According to RPBE ΔSCF on r²SCAN+rVV10 geometries, a surface Mo atom (bonded to 2 O and 10 Mo, and to S of the adsorbate; 1.1 Å below the adsorbate-free surface's top heavy atom) beside reacted HexSH (split into C6H13S (on Mo) and H (on Mo)) on O(2×1)/Mo(110) with threefold-hollow adsorption at θ_O = 0.5 (surface coverage 0.89 nm⁻²) (remark: its lab check passed, but had no case like this; other products may be lower) has a core-level Mo 3d5/2 binding energy (from the Fermi level, calibrated to one measured line) of 228.28 eV and a core-level Mo 3d5/2 binding-energy shift (relative to the substrate's own line) of 0.39 eV.
At the scalar-relativistic Hartree-Fock level, the Ca + V system (two neutral atoms in free space) (lowest state found, E(AB) − E(A) − E(B)) (remark: not checked against measurements) shows an interaction energy (0.2 Å apart) of 8829.9 eV, an interaction energy (0.25 Å apart) of 5555.5 eV, an interaction energy (0.3 Å apart) of 3644.7 eV, an interaction energy (0.35 Å apart) of 2471.9 eV, an interaction energy (0.4 Å apart) of 1723.2 eV and an interaction energy (0.45 Å apart) of 1242.2 eV.
At the r²SCAN+SOC level, NbRu [P4/mmm] (r2SCAN structure) (remark: the lattice has imaginary phonons at 295 K in one or more functionals) shows a mean Fermi velocity of 5.62 ×10⁵ m/s.
According to hybrid DFT (HSE06), oxygen vacancy (V_O) close to the interface between amorphous HfO$_2$ and amorphous SiO$_2$ (at a depth of 0.3 Å in amorphous HfO$_2$ from interface 1, with 1 Hf and 1 Si nearest neighbors, E$_F$ = E$_{VBM}$ of a-HfO$_2$, relative to molecular O$_2$) (remark: one site in one model; not checked against measurements) has a formation energy (charge +1) of 3.07 eV and a formation energy (charge 0) of 5.41 eV.
At the DFT (r2SCAN) level, interstitial C at the (113) twin boundary of C54-TiSi$_2$ (solute density 1.4 per nm², axis labels chosen so that a < b < c) (remark: not checked against measurements) shows a segregation energy from the same sort of site in bulk TiSi2 (negative if bound) (most stable site) of -1.82 eV.
At the r²SCAN+rVV10 level, a single adsorbed Ru atom on Ru(0001) surface-alloyed with Zr to 25% of the top layer (remark: the added element's arrangement is assumed) shows a distance to the nearest Ru atom (at its lowest site) of 2.40 Å, a height above the clean surface's outermost atom (at its lowest site) of 1.35 Å, a Bader charge (at its lowest site) of -0.34 e and a magnitude of its Hirshfeld spin moment (at its lowest site) of 0.88 μB.
According to HISS, an O vacancy near the interface of amorphous ZrO2 on amorphous Al2O3 (0.9 Å into the amorphous Al2O3 from interface 1, at a site bonded to 2 Al + 1 Zr) (remark: one site in one model; a metastable level in HSE06; includes a wider rearrangement of the stack; not converged with the cell's size; a lower structure may be missing; the same calculation in HSE06 missed its lab check) has a transition level above valence band of amorphous ZrO2 (+2/+1) of 5.26 eV.
According to DFT (r2SCAN), an O atom (bonded to 3 In; 2.95 Å from the defect) at an O vacancy holding one H (charge -1; as H on metal; the missing O was bonded to 4 In; nearest metals In at 1.9 Å, In at 2.0 Å, In at 2.5 Å, In at 2.7 Å and Ga at 3.6 Å) in amorphous InGaZnO4 of low density (5.53 g/cm³) (remark: not checked against measurements; a learned potential made the glass; metals trap two of the electrons, and in HSE06 such forms are almost never as stable as charge +1; includes a lasting rearrangement of the glass; without the cell's charged background, about 0.2 eV higher per unit of positive charge; with the core hole its sign may differ) has an initial-state O 1s binding-energy shift (relative to its element's mean in the defect-free film) of -0.84 eV and an initial-state O 1s binding-energy shift (relative to the same atom without the defect) of -0.55 eV.
At the LAK ΔSCF on r²SCAN geometries level, an O atom (neighbours Ga at 1.88 Å (which has 4 O), Zn at 1.99 Å (5 O), Zn at 2.18 Å (4 O), In at 2.23 Å (6 O); 2.59 Å from the defect) at interstitial H (charge -1; as H on metal; nearest metals Zn at 1.7 Å, In at 2.1 Å, Zn at 2.3 Å, Ga at 2.6 Å and In at 3.2 Å) in amorphous In-Ga-Zn-O (In:Ga:Zn = 1:1:2) (remark: not checked against measurements; a learned potential made the glass; usually not the lowest form at this charge; without the cell's charged background, about 0.2 eV higher per unit of positive charge) shows a core-level O 1s binding-energy shift (relative to its element's mean in the defect-free film) of 0.04 eV.
According to B2GP-PLYP-D3(BJ)//ωB97X-D3(BJ), the gas-phase dissociation Mn(MeCp)(CO) → Mn(CO) + MeCp (remark: not checked against measurements; spin-contaminated; a ligand is only loosely held, with no true bond) has a bond dissociation energy at 0 K of 2.58 eV.
According to RPBE on rescaled rev-vdW-DF2 geometries, O substituting for one Al atom in the top layer of Al/Ru-terminated RuAl(110) (O shifts off the site during geometry optimization) (remark: the same calculation in rev-vdW-DF2 missed its lab check on pure metals; metastable, as the impurity lies lower away from the site) has a substitution energy (O taken from gaseous H2O minus H2, Al returned to solid Al) of 2.66 eV and a segregation energy (from the like site 4.2 Å deep, negative if this site is favored) of -2.32 eV.
According to scalar-relativistic CCSD(T), the Co + W system (two neutral atoms in free space) (lowest state found, E(AB) − E(A) − E(B)) (remark: not checked against measurements; lacks spin-orbit coupling, which matters here) has an interaction energy (1 Å apart) of 128.2 eV, an interaction energy (1.1 Å apart) of 74.66 eV, an interaction energy (1.2 Å apart) of 42.75 eV, an interaction energy (1.3 Å apart) of 23.75 eV, an interaction energy (1.4 Å apart) of 12.62 eV and an interaction energy (1.5 Å apart) of 6.319 eV.
According to r²SCAN+rVV10, a full inhibitor layer of isopropanol (bound by iPrOH → C3H7O* + H*, opening a bond of the surface) on amorphous SiO$_2$ with 4.1 OH/nm² (1.45 nm² surface unit cell, packing density 1.4 molecules/nm²) (remark: one more molecule would fit; one patch of a glass that a learned potential made; sensitive to the site; the slab has a lower form; this layer may not form) has a mean length of the O-Si bonds to the surface of 1.61 Å, a mean Bader charge of a molecule's largest adsorbed fragment of -0.80 e and a change in the cell's dipole moment from the uninhibited surface (positive if its positive end points outward) of 0.14 e Å.
At the rev-vdW-DF2 level, an ordered monolayer of the carboxylic acid C5H10O2 (R-COOH → RCOO* + ½ H2, R = butyl) on pristine (111) facet of Cu (remark: this kind of calculation missed its lab check) shows a packing density with the lowest energy per molecule (out of 3.64, 4.55 and 5.21) of 4.55 molecules/nm².
At the PBEsol + Landauer transport level, the Σ31 (651)[-111] symmetric tilt grain boundary in bcc Ta (remark: the same calculation in r2SCAN missed its lab check; may depend on the cell's size) shows a specific resistance of 0.494 fΩ m², a mean electron reflection probability of 46.5 % and a Landauer conductance per area of 0.9419 ×10¹⁵ S/m².
At the PBE0-D3(BJ) level, the gas-phase reaction Ir(Me-amd)(CO)2 → Ir(Me-amd)(CO) + CO (Me-amd: N,N'-dimethylacetamidinate) (remark: not checked against measurements) shows a reaction enthalpy at 298 K of 292.7 kJ/mol and a reaction entropy at 298 K and 1 bar of 155 J/(mol K).